According to r2SCAN+U+rVV10, Al1 Fe6 In4 Mn1 O18 (space group Pnnm, #58) has a volume of 11 A^3/atom.
At the r2SCAN+U+rVV10 level, Mn1 O5 Pb1 Zr1 (space group P3, #143) shows a ΔEf of -2.4 eV atom⁻¹.